Simulation summary

Calculations on In1 Nb1 Ni6 (P4/mmm, #123) with DFT (r2SCAN) yield a ħω_p of 2.31 eV, an rms Fermi velocity ⟨v_F²⟩^(1/2) of 4.24 ×10⁵ m/s, a resistivity–mean free path product (ρλ) of 43.0 ×10⁻¹⁶ Ω m², a minimum plasma frequency of 2.18 eV, a maximum plasma frequency of 2.37 eV and a ρλ product along the best axis of 40.6 ×10⁻¹⁶ Ω m².
Calculations on Y2CuIn (Fm-3m) with DFT (r2SCAN) yield a ħω_p of 2.94 eV, an rms Fermi velocity ⟨v_F²⟩^(1/2) of 3.54 ×10⁵ m/s and a resistivity–mean free path product (ρλ) of 21.1 ×10⁻¹⁶ Ω m².
With DFT (r2SCAN), we obtain for Mg2 Pt9 Y1 (P4/mmm, #123) a ħω_p of 4.73 eV, an rms Fermi velocity ⟨v_F²⟩^(1/2) of 4.13 ×10⁵ m/s, a resistivity–mean free path product (ρλ) of 10.1 ×10⁻¹⁶ Ω m², a minimum plasma frequency of 3.48 eV, a maximum plasma frequency of 5.24 eV and a ρλ product along the best axis of 8.30 ×10⁻¹⁶ Ω m².
Calculations on TmZn (Pm-3m) with DFT (r2SCAN) yield a ħω_p of 4.83 eV, an rms Fermi velocity ⟨v_F²⟩^(1/2) of 5.10 ×10⁵ m/s and a resistivity–mean free path product (ρλ) of 11.2 ×10⁻¹⁶ Ω m².
With DFT (r2SCAN), we obtain for Hf3 V8 Zr1 (P3m1, #156) a ħω_p of 2.72 eV, an rms Fermi velocity ⟨v_F²⟩^(1/2) of 1.93 ×10⁵ m/s, a resistivity–mean free path product (ρλ) of 14.6 ×10⁻¹⁶ Ω m², a minimum plasma frequency of 2.25 eV, a maximum plasma frequency of 2.93 eV and a ρλ product along the best axis of 13.2 ×10⁻¹⁶ Ω m².
Calculations on Ir1 Mn6 Ru1 (P4/m, #83) with DFT (r2SCAN) yield a ħω_p of 3.39 eV, an rms Fermi velocity ⟨v_F²⟩^(1/2) of 3.17 ×10⁵ m/s, a resistivity–mean free path product (ρλ) of 14.7 ×10⁻¹⁶ Ω m², a minimum plasma frequency of 3.32 eV, a maximum plasma frequency of 3.52 eV and a ρλ product along the best axis of 13.7 ×10⁻¹⁶ Ω m².
With DFT (r2SCAN), we obtain for S4 Ti5 (I4/m, #87) a ħω_p of 2.30 eV, an rms Fermi velocity ⟨v_F²⟩^(1/2) of 1.93 ×10⁵ m/s, a resistivity–mean free path product (ρλ) of 20.1 ×10⁻¹⁶ Ω m², a minimum plasma frequency of 2.18 eV, a maximum plasma frequency of 2.35 eV and a ρλ product along the best axis of 19.6 ×10⁻¹⁶ Ω m².
With r2SCAN+rVV10, we obtain for InTe (Pm-3m) a ħω_p of 6.34 eV, an rms Fermi velocity ⟨v_F²⟩^(1/2) of 8.63 ×10⁵ m/s and a resistivity–mean free path product (ρλ) of 11.8 ×10⁻¹⁶ Ω m².
Calculations on Mo5 Nb1 W6 (Immm, #71) with DFT (r2SCAN) yield a ħω_p of 6.19 eV, an rms Fermi velocity ⟨v_F²⟩^(1/2) of 7.45 ×10⁵ m/s, a resistivity–mean free path product (ρλ) of 10.4 ×10⁻¹⁶ Ω m², a minimum plasma frequency of 5.91 eV, a maximum plasma frequency of 6.44 eV and a ρλ product along the best axis of 9.84 ×10⁻¹⁶ Ω m².
Calculations on ScRu2IrC (P4/mmm) with DFT (r2SCAN) yield a ħω_p of 4.20 eV, an rms Fermi velocity ⟨v_F²⟩^(1/2) of 5.60 ×10⁵ m/s, a resistivity–mean free path product (ρλ) of 15.9 ×10⁻¹⁶ Ω m², a minimum plasma frequency of 3.69 eV, a maximum plasma frequency of 4.44 eV and a ρλ product along the best axis of 14.5 ×10⁻¹⁶ Ω m².
With DFT (r2SCAN), we obtain for Al3 Au1 Ca3 Sn2 (P-62m, #189) a ħω_p of 2.31 eV, an rms Fermi velocity ⟨v_F²⟩^(1/2) of 5.40 ×10⁵ m/s, a resistivity–mean free path product (ρλ) of 50.9 ×10⁻¹⁶ Ω m², a minimum plasma frequency of 2.22 eV, a maximum plasma frequency of 2.36 eV and a ρλ product along the best axis of 50.9 ×10⁻¹⁶ Ω m².
Calculations on Zr3Mn2In3 (P-62m) with DFT (r2SCAN) yield a ħω_p of 3.15 eV, an rms Fermi velocity ⟨v_F²⟩^(1/2) of 4.14 ×10⁵ m/s, a resistivity–mean free path product (ρλ) of 22.0 ×10⁻¹⁶ Ω m², a minimum plasma frequency of 2.33 eV, a maximum plasma frequency of 4.36 eV and a ρλ product along the best axis of 12.5 ×10⁻¹⁶ Ω m².
Calculations on Au1 Ga2 Zn5 (Cm, #8) with DFT (r2SCAN) yield a ħω_p of 6.93 eV, an rms Fermi velocity ⟨v_F²⟩^(1/2) of 10.6 ×10⁵ m/s, a resistivity–mean free path product (ρλ) of 11.6 ×10⁻¹⁶ Ω m², a minimum plasma frequency of 5.73 eV, a maximum plasma frequency of 8.35 eV and a ρλ product along the best axis of 8.53 ×10⁻¹⁶ Ω m².
Calculations on CaNiCuAs2 (I-4m2) with DFT (r2SCAN) yield a ħω_p of 4.19 eV, an rms Fermi velocity ⟨v_F²⟩^(1/2) of 6.28 ×10⁵ m/s, a resistivity–mean free path product (ρλ) of 18.0 ×10⁻¹⁶ Ω m², a minimum plasma frequency of 4.11 eV, a maximum plasma frequency of 4.23 eV and a ρλ product along the best axis of 17.9 ×10⁻¹⁶ Ω m².
With DFT (r2SCAN), we obtain for Ca1 Pd12 Sn3 (P4/mmm, #123) a ħω_p of 2.54 eV, an rms Fermi velocity ⟨v_F²⟩^(1/2) of 3.07 ×10⁵ m/s, a resistivity–mean free path product (ρλ) of 27.3 ×10⁻¹⁶ Ω m², a minimum plasma frequency of 2.14 eV, a maximum plasma frequency of 2.72 eV and a ρλ product along the best axis of 25.0 ×10⁻¹⁶ Ω m².
With DFT (r2SCAN), we obtain for Ag8 Rh1 (I4/mmm, #139) a ħω_p of 5.60 eV, an rms Fermi velocity ⟨v_F²⟩^(1/2) of 7.69 ×10⁵ m/s, a resistivity–mean free path product (ρλ) of 12.4 ×10⁻¹⁶ Ω m², a minimum plasma frequency of 5.05 eV, a maximum plasma frequency of 5.86 eV and a ρλ product along the best axis of 11.7 ×10⁻¹⁶ Ω m².